DFT results

* Cd₂Ge (space group Fm3̄m, No. 225): PET-MAD-S 1.6 (machine-learned potential) longitudinal acoustic velocity (polycrystalline average) 3.182 km s⁻¹, S-wave velocity of the polycrystalline material 1.423 km s⁻¹, elastic Debye temperature θ_D 167.9 K
* Ba₂SrCaTe₄ (space group I4/mmm, No. 139): DFT-PBEsol longitudinal acoustic velocity (polycrystalline average) 3.495 km s⁻¹, S-wave velocity of the polycrystalline material 1.989 km s⁻¹, elastic Debye temperature θ_D 195.6 K
* Ba₄BiSb₃O₁₀ (space group P1, No. 1): DFT-PBEsol longitudinal acoustic velocity (polycrystalline average) 3.427 km s⁻¹, S-wave velocity of the polycrystalline material 1.878 km s⁻¹, elastic Debye temperature θ_D 238.9 K
* Ga₃BP₄ (space group Cm, No. 8): PET-OMAD-S (machine-learned potential) longitudinal acoustic velocity (polycrystalline average) 6.435 km s⁻¹, S-wave velocity of the polycrystalline material 3.701 km s⁻¹, elastic Debye temperature θ_D 469.6 K